Computed values

formula; space group; system; theory; remark; result
homogeneous gas-phase ligand exchange Sn(N(CH3)2)4 + SiH2Cl2 → Sn(N(CH3)2)3Cl + SiH2ClN(CH3)2; -; -; transition-state theory with Eckart tunneling on r²SCAN-D4//ωB97X-D3(BJ); "not checked against measurements; part of the path wasn't followed, so the barrier may be higher; a lower saddle may exist; overstated, as the saddle lies below the reactants"; "log₁₀[k∞(100 °C)/(cm³ molec⁻¹ s⁻¹)] -15.7; log₁₀[k∞(200 °C)/(cm³ molec⁻¹ s⁻¹)] -15.7; log₁₀[k∞(300 °C)/(cm³ molec⁻¹ s⁻¹)] -15.7; log₁₀[k∞(400 °C)/(cm³ molec⁻¹ s⁻¹)] -15.6"
Ni3Si; Pm-3m; Al migration by the vacancy mechanism, on Ni's site, paired with a vacancy of Ni, rich limits set by the pure elements or spontaneous vacancies, ignoring other compounds; optB86b-vdW on r²SCAN geometries; "the same calculation in r2SCAN missed its lab check; an upper bound; diffusion in real samples may be far faster"; "Q with thermal equilibrium vacancies (Ni-rich limit) 2.42 eV; Q with thermal equilibrium vacancies (Si-rich limit) 1.81 eV"
Ru2Al3; I4/mmm; vacancy-mediated Ge diffusion, starting from Ge_Ru + V_Ru, lowest-energy pair with Ge moved to the Al site; optB86b-vdW on r²SCAN geometries; "not checked against measurements; the host rearranges differently round the pair and the lone vacancy"; Eb(solute–vacancy), with Eb > 0 for attraction 0.65 eV
wurtzite ZnO; -; substitutional Tc on the Zn site, charge +2, spin 1/2, about Cs symmetry, nucleus: Zn with 4 O at 1.91 to 2.19 Å, 3.02 Å from the atom with the most spin; DD-PBE0 on HSE06 geometries; the ground state is unsure; "⁶⁷Zn quadrupolar coupling constant CQ 40.4 MHz; Voronoi spin population of the atom 0.008 electrons"
interstitial O near the interface of amorphous Al2O3 on amorphous InGa3Zn2O8; -; 0.8 Å into the amorphous InGa3Zn2O8 from interface 1, bonded to 1 O + 1 Zn at charge +1, bonded to 1 Al + 1 Ga + 1 Zn at charge -2; TASK; "one site in one model; includes a wider rearrangement of the stack; the defect moves or rebonds away from this site; not converged with the cell's size; its depth differs with its charge; the same calculation in HSE06 missed its lab check"; disproportionation energy U_eff for 2 D^q → D^(q+1) + D^(q−1), q = -1 -1.09 eV
C2H2 adsorbed on Si-terminated ZrSi2(021) (axes c < a < b); -; -; detailed balance with unit sticking on r²SCAN+rVV10//rev-vdW-DF2; the same calculation in rev-vdW-DF2 missed its lab check on binding energies; "lg(k_des/s⁻¹) at T = 200 °C -11.5; lg(k_des/s⁻¹) at T = 300 °C -6.5; lg(k_des/s⁻¹) at T = 400 °C -3.0"
gaseous Ti(OMe); -; name: methoxotitanium; binary-encounter-Bethe (BEB) theory on G0W0 levels//ωB97X-D3(BJ); "not checked against measurements; a ground state's spin is unsure"; "total EI cross section (50 eV) 10.1 Å²; total EI cross section (70 eV) 10.4 Å²; total EI cross section (100 eV) 10.1 Å²; total EI cross section (200 eV) 8.12 Å²; total EI cross section (500 eV) 4.86 Å²; total EI cross section (1000 eV) 2.97 Å²"
bare TiN(100); -; "surface N atom (bonded to 5 Ti, and to Zr of the adsorbate; 0.1 Å above the adsorbate-free surface's top heavy atom) beside the adsorbed product of the step Zr(NEtMe)4 → Zr(NEtMe)3* + NEtMe*, coverage 0.86 per nm²"; RPBE ΔSCF on r²SCAN+rVV10 geometries; "its lab check passed, but had no case like this; the product may have lower forms"; "N 1s core-level binding energy (CLBE, Fermi-level reference, aligned to one measured peak) 397.45 eV; EB(N 1s) − EB(substrate N 1s) 0.23 eV"
adsorbate-free GaN(10-10); -; ordered monolayer of the amine C8H19N (R-NH2 → RNH2*, R = octyl), packing density 2.43 molecules/nm², 2 per supercell; rev-vdW-DF2; "this kind of calculation missed its lab check; protons moved, so the layer isn't quite the equation's product"; z_max(molecules) − z_max(uncoated surface), excluding H atoms 5.9 Å
antipolar Pbca phase of HfO2 with Ga and V substituted on 9.38% and 9.38% of the cation sites, respectively; -; 0 GPa, Hf26Ga3V3O64 quasirandom supercell, single configuration; r²SCAN+rVV10; -; "ECN of Ga 5.2; average bond length of Ga 2.001 Å; ECN of Hf 6.8; average bond length of Hf 2.126 Å; ECN of V 4.6; average bond length of V 1.855 Å"
amorphous indium-zinc oxide (1:5 In:Zn); -; O atom (bonded to 2 In and 2 Zn at 1.95 to 2.25 Å), quenched structure 6, no defects; r²SCAN with semicore states; "such values missed their lab check; a learned potential made the glass; the sign means little, as η is near 1"; C_Q(¹⁷O) -2.17 MHz
oxygen interstitial (O_i) in amorphous In-Ga oxide with In:Ga = 3:1; -; at a site where it rests at charge 0 as a peroxide ion, with O bonded to In at 2.18 Å, In at 2.20 Å, In at 2.37 Å, and O bonded to Ga at 2.14 Å, In at 2.19 Å, Fermi level at the conduction band minimum, against ½O2; r2SCAN; "a learned potential made the glass; not checked against measurements, and a related check on crystals missed; one site in one model"; defect formation energy, q = -2 0.16 eV
the aqueous cleavage of the Al-O bond of Al(OH)2(H2O)-OAl(OH)2(H2O) (a cluster model of Al2O3) by HCl; -; 3 further explicit waters, etchant at 1 mol/L, its parts already together, a path on which the metal first binds the new group; r²SCAN-D4/SMD//B3LYP-D4; "this method missed its lab check; the vibrations don't confirm a saddle; the metal has fewer neighbors than in many solids, so may react far more easily than its film; the metal may hold too few waters; ωB97M-V's barriers on metals are below measured ones; forms with a further bridge, which can be much lower, were left out"; log10 of the pseudo-first-order Eyring rate constant per bond in s⁻¹ at 25 °C and 1 mol/L preassociated etchant 3.3
isolated slab with 6 metal-atom layers built from bulk P42/nmc ZrO2 in the (101) orientation; -; indexed on a 3.6 × 3.6 × 5.2 Å cell, with 2 H2O taken up on each face, doped with 2 N for O and 1 O vacancy per 45 Å² cell, dopants in the outermost cation layer; r²SCAN on r²SCAN+rVV10 geometries; not checked against measurements; E_sol (NH3 in, H2O out) 1.266 eV per N
amorphous indium gallium zinc oxide with an atomic ratio of In:Ga:Zn = 2:1:2; -; O atom (bonded to 2 In and 1 Ga at 1.85 to 2.16 Å), quenched structure 6, no defects; r²SCAN with semicore states; "such values missed their lab check; a learned potential made the glass"; C_Q(¹⁷O) 4.57 MHz
one additional Ar atom incorporated in an amorphous Ru50Ta50 matrix; -; averaged over cells, highest saddle of the easiest percolating path; r2SCAN; a learned potential made the glass; "distance from Ar to the nearest host atom 2.39 Å; CN(Ar) 5.3"
α-cristobalite SiO2(101) slab bearing 4.9 single silanols (≡Si-OH) per square nanometer of surface; -; "band of the torsion of CH3 bonded to N (mixed with the skeletal bend at Hf bonded to three N and O; rock of CH3 bonded to N; 2 modes per cell) at the reacting site after the step Zn-O-H* + Hf(NMe2)4 → Zn-O-Hf(NMe2)3* + HNMe2 (earlier: ZnMe2 binds at O-H and loses Me as CH4, then H2O replaces the grafted group's Me with OH, releasing CH4), slab model with a cell area of 1.6 nm²"; PBEsol; "not checked against measurements; the product may have lower forms"; IR intensity per cell with the field normal to the surface 5.7 km/mol
amorphous In2O3 (a-In2O3); -; In atom (bonded to 6 O at 2.09 to 2.53 Å), quenched structure 6, no defects; r²SCAN with semicore states; "such values missed their lab check, which had only other elements; a learned potential made the glass"; ¹¹⁵In quadrupolar coupling constant C_Q 355 MHz
Cu_6 on bare Si(100)-p(2×2) with tilted (buckled) dimers; -; lowest-energy isomer identified, without surface reaction; r²SCAN+rVV10; "this method missed its lab check; may include a change of the surface itself; an atom lies within the surface; includes the cost of raising sunken adatoms to the surface; the intact adatom is only metastable"; per-atom dissociation energy of the supported cluster into isolated adatoms 0.16 eV
oxidative addition reaction Pt(CH3)2(CO)2 + Cl2 → Pt(CH3)2Cl2(CO)2 in the gas phase; -; -; r²SCAN-D4 on a saddle from the learned potential OrbMol-v2; "not checked against measurements; DFT didn't confirm this saddle"; singlet TS electronic energy with respect to the isolated reactants 71.8 kJ mol⁻¹
reaction SiI* + H* → HI* + Si* on Si-terminated HfSi(210) (axes b < c < a); -; -; rev-vdW-DF2; not checked against measurements; reaction energy with each species adsorbed separately 0.96 eV
N on O's site with added H near the interface of amorphous Al2O3 on amorphous InGaZnO4; -; 6.6 Å into the amorphous InGaZnO4 from interface 2; HISS; "one site in one model; a metastable level in HSE06; the glass itself may hold the carrier; the passivant doesn't stay bonded at the defect; includes a wider rearrangement of the stack; an unsure charge correction; the same calculation in HSE06 missed its lab check"; defect level (+4/+3) above EV of a-InGaZnO4 2.93 eV
gaseous Fe(dmbd)(CO)2; -; name: dicarbonyl(2,3-dimethylbutadiene)iron; binary-encounter-Bethe (BEB) theory on G0W0 levels//ωB97X-D3(BJ); "not checked against measurements; a ground state's spin is unsure"; "Maxwellian-averaged ionization rate coefficient at an electron temperature of 2 eV 1.1e-15 m³/s; Maxwellian-averaged ionization rate coefficient at an electron temperature of 3 eV 6.4e-15 m³/s; Maxwellian-averaged ionization rate coefficient at an electron temperature of 5 eV 3.6e-14 m³/s; Maxwellian-averaged ionization rate coefficient at an electron temperature of 10 eV 1.8e-13 m³/s"
Ge(111) with a full monolayer of H in on-top sites; -; "band of the Mo-Cl stretch of Cl bonded to Mo (mixed with the skeletal bend at Mo bonded to Cl, Ge and two O; one mode per cell) at the reacting site after the step Ge-H* + MoO2Cl2 → Ge-MoO2Cl* + HCl, slab model with a cell area of 1.2 nm²"; rev-vdW-DF2; the product may have lower forms; harmonic wavenumber 424 cm^-1